Computed values

compound, symmetry, system, method, result
La2Ni4CuSi3, P-4m2, -0.5% biaxial strain in the (110) plane, DFT-LDA, average DOS within approximately ±0.2 eV of the Fermi level 0.704 states/eV per atom
intermetallic Sr2Zn2InGa5, C2, -, BLYP, average DOS within approximately ±0.2 eV of the Fermi level 0.377 states/eV per atom
GeSeTe, P2_1/m, -, rMS-RPBEl, average DOS within approximately ±0.2 eV of the Fermi level 0.057 states/eV per atom
Ti2AuAl, I4/mmm, -, DFT-LDA, average DOS within approximately ±0.2 eV of the Fermi level 1.239 states/eV per atom; average electron speed at the Fermi level 3.052 10⁵ m/s
Rb2CoF4, I4/mmm, -2% uniaxial strain along [110], r2SCAN meta-GGA, average DOS within approximately ±0.2 eV of the Fermi level 0.592 states/eV per atom; spin polarization near the Fermi level -100 %; maximum site-projected spin moment 2.748 Bohr magnetons; σ_uniaxial (tensile > 0) -1.543 GPa
intermetallic Pt3Ni4Cu, I4/mmm, under 5 GPa pressure, HISS, average DOS within approximately ±0.2 eV of the Fermi level 0.332 states/eV per atom; spin polarization near the Fermi level -30.63 %; maximum site-projected spin moment 0.957 Bohr magnetons
intermetallic PtCo3Ni, R3m, +1.5% [010] uniaxial strain, HSEsol, average DOS within approximately ±0.2 eV of the Fermi level 0.269 states/eV per atom; spin polarization near the Fermi level -11.44 %; maximum site-projected spin moment 2.291 Bohr magnetons; total energy per atom referenced to zero strain -30.04 meV atom⁻¹; σ_uniaxial (tensile > 0) -1.847 GPa
intermetallic Ti2Ta3Hf3, Immm, -, SG4, average DOS within approximately ±0.2 eV of the Fermi level 1.800 states/eV per atom